DFT results

amorphous SiO$_2$ surface with an OH density of 4.1 nm⁻², bis(ethylcyclopentadienyl)ruthenium adsorbed on a full inhibitor layer of butanoic acid (bound by nPrCOOH + OH* → C4H7O2* + H2O; 3.4 per nm²), 1.45 nm² supercell, gas pressure 10 Pa by transition-state theory on r2SCAN+rVV10 (remark: not checked against measurements; one patch of a glass that a learned potential made; the slab has a lower form; with estimated vibrations) => base-10 logarithm of the equilibrium fractional coverage of the intact adsorbate at 250 °C, without reactions -7.0
bare molybdenum(110), Mo(C6H6)2 adsorbed on a full inhibitor layer of (dimethylamino)trimethylsilane (bound by SiMe3(NMe2) → SiC5H14N* + ½ H2; 2.0 per nm²), 1.54 nm² supercell, gas pressure 10 Pa by transition-state theory on r2SCAN+rVV10 (remark: not checked against measurements; a structure isn't fully relaxed; with estimated vibrations) => base-10 logarithm of the equilibrium fractional coverage of the intact adsorbate at 250 °C, without reactions -7.1